Simulation summary

With HSE06@PBE, we obtain for beta-Li2SO4 (P21/c) (-3% uniaxial strain along [010], other dimensions held) a calculated Eg^dir of 8.112 eV.

With DFT-HSE06, we obtain for monoclinic AuInCl4 (C2/m) (at a pressure of 2 GPa) a calculated Eg^dir of 2.444 eV.

With B3LYP, we obtain for CaCl2-type CaBr2 (+2.4% (100) biaxial strain) a calculated Eg^dir of 6.165 eV.

With HSE06@PBE, we obtain for tetragonal InGa2AlP4 (P-4m2) a calculated Eg^dir of 2.147 eV.